Calculated properties

* cleavage of the In–N bond by HCl in water for the In(OH)2(H2O)-NH2 cluster model of InN, 3 further explicit waters, etchant at 1 mol/L, its parts already together, a path on which the metal first binds the new group: ωB97M-V/SMD//B3LYP-D4 (remark: this method missed its lab check; the change with temperature is unreliable; the metal has fewer neighbors than in many solids, so may react far more easily than its film; the metal may hold too few waters; ωB97M-V's barriers on metals are below measured ones) effective activation Gibbs energy at 80 °C (maximum rise above the lowest preceding minimum, reactants included) 48.0 kJ/mol, log10 of the Eyring rate constant per bond (s⁻¹) at 80 °C and 1 M preassociated etchant 5.8
* Si–H bond-breaking reaction of the model silicon cluster SiH(SiH3)2-H with water in the aqueous phase, no further explicit waters, etchant at 1 mol/L, direct path with no adduct: ωB97M-V/SMD//B3LYP-D4 (remark: this method missed its lab check; the change with temperature is unreliable) effective activation Gibbs energy at 80 °C (maximum rise above the lowest preceding minimum, reactants included) 184.7 kJ/mol, log10 of the Eyring rate constant per bond (s⁻¹) in pure water at 80 °C -14.5, effective activation Gibbs energy at 160 °C (maximum rise above the lowest preceding minimum, reactants included) 192.0 kJ/mol, log10 of the Eyring rate constant per bond (s⁻¹) in pure water at 160 °C -10.2
* the aqueous cleavage of the P-O bond of [PH(O)(OH)-OPH(O)2]⁻ by water, 3 further explicit waters, in pure water, direct path with no adduct: ωB97M-V/SMD//B3LYP-D4 (remark: this method missed its lab check; the change with temperature is unreliable) effective activation Gibbs energy at 80 °C (maximum rise above the lowest preceding minimum, reactants included) 98.7 kJ/mol, log10 of the Eyring rate constant per bond (s⁻¹) in pure water at 80 °C -1.7, effective activation Gibbs energy at 160 °C (maximum rise above the lowest preceding minimum, reactants included) 111.3 kJ/mol, log10 of the Eyring rate constant per bond (s⁻¹) in pure water at 160 °C -0.5
* aqueous-phase Ge–H bond cleavage by H2O in a GeH(GeH3)(OH)–H cluster representing germanium, 3 further explicit waters, in pure water, direct path with no adduct: ωB97M-V/SMD//B3LYP-D4 (remark: this method missed its lab check; the change with temperature is unreliable; ωB97M-V's barriers for Ge and SiGe are far above those from measured etch rates) effective activation Gibbs energy at 80 °C (maximum rise above the lowest preceding minimum, reactants included) 172.3 kJ/mol, log10 of the Eyring rate constant per bond (s⁻¹) in pure water at 80 °C -12.6, effective activation Gibbs energy at 160 °C (maximum rise above the lowest preceding minimum, reactants included) 185.8 kJ/mol, log10 of the Eyring rate constant per bond (s⁻¹) in pure water at 160 °C -9.4
* aqueous hydrolysis of the silicon model compound Si(SiH3)2F-SiH3 at the Si-Si bond, 3 further explicit waters, in pure water, associative path: ωB97M-V/SMD//B3LYP-D4 (remark: this method missed its lab check; the change with temperature is unreliable) effective activation Gibbs energy at 80 °C (maximum rise above the lowest preceding minimum, reactants included) 110.5 kJ/mol, log10 of the Eyring rate constant per bond (s⁻¹) in pure water at 80 °C -3.5, effective activation Gibbs energy at 160 °C (maximum rise above the lowest preceding minimum, reactants included) 123.2 kJ/mol, log10 of the Eyring rate constant per bond (s⁻¹) in pure water at 160 °C -1.9
* aqueous oxidation of the Si-Si bond of Si(SiH3)(SnH3)(OH)-SiH3 (a cluster model of SiGeSn) by peracetic acid, 3 further explicit waters, etchant at 1 mol/L, multistep oxidation: ωB97M-V/SMD//B3LYP-D4 (remark: this method missed its lab check; the change with temperature is unreliable) effective activation Gibbs energy at 80 °C (maximum rise above the lowest preceding minimum, reactants included) 95.6 kJ/mol, decadic logarithm of the Eyring–Polanyi rate per bond in s⁻¹ at 80 °C with etchant at 1 mol dm⁻³ -1.3
* Si-N cleavage by F⁻(aq) + NH4⁺(aq) in Si(NH2)2F-NHSiH3 (SiN cluster model), 3 further explicit waters, etchant at 1 mol/L, its parts already together, associative path: ωB97M-V/SMD//B3LYP-D4 (remark: this method missed its lab check; the change with temperature is unreliable; probably overstates the barrier, as another protonated group would leave first; ωB97M-V's Si-N barriers are far below those from measured etch rates) ΔG‡ at 80 °C (maximum rise in G from the reactants or any prior on- or off-path minimum) 41.7 kJ/mol, log10 of the Eyring rate constant per bond (s⁻¹) at 80 °C and 1 M preassociated etchant 6.7
* solution-phase oxidation by HO2⁻ of the Ge–Si linkage in Ge(SiH3)(OH)2–SiH3 (a cluster mimicking SiGe, with water as solvent), 6 further explicit waters, etchant at 1 mol/L, multistep oxidation: ωB97M-V/SMD//B3LYP-D4 (remark: this method missed its lab check; the change with temperature is unreliable; ωB97M-V's barriers for Ge and SiGe are far above those from measured etch rates) effective activation Gibbs energy at 80 °C (maximum rise above the lowest preceding minimum, reactants included) 31.4 kJ/mol, decadic logarithm of the Eyring–Polanyi rate per bond in s⁻¹ at 80 °C with etchant at 1 mol dm⁻³ 8.2